Simulation summary

* α-cristobalite SiO2(101) surface with 4.9 single silanol groups per nm², band of the Si-O stretch of OH bonded to Si (mixed with the bend of OH bonded to Si; motion of the slab's own bonds; the lower in wavenumber of 2 such; 2 modes per cell) at the reacting site after the step O-H* + HfCp2Me2 → O-Hf(C5H5)2Me* + CH4, 1.6 nm² supercell: PBEsol (remark: not checked against measurements; the product may have lower forms) infrared intensity per cell for polarization perpendicular to the surface 39 km/mol
* Si(111) covered with hydrogen except at the reacting site, band of the antisymmetric deformation of SiH3 bonded to Si (2 modes per cell) at the reacting site after the step Si2H6(g) → Si2H5* + H* (at two neighbouring top atoms (bare Si and bare Si)), 1.2 nm² supercell: rev-vdW-DF2 (remark: not checked against measurements; the product may have lower forms) infrared intensity per cell for polarization perpendicular to the surface 40 km/mol
* β-Si3N4(0001) surface terminated with 6.0 NH2 and 6.0 NH per nm², band of the antisymmetric Si-C stretch of CH3 bonded to Si (mixed with the rock of CH3 bonded to Si; the lower in wavenumber of 2 such; one mode per cell) at the reacting site after the step N-H* + SiMe3(NMe2) → N-SiMe2(NMe2)* + CH4, 1.5 nm² supercell: PBEsol (remark: not checked against measurements; the product may have lower forms; rough, from few k-points) integrated IR absorption intensity per cell, summed over both in-plane polarisations 48 km/mol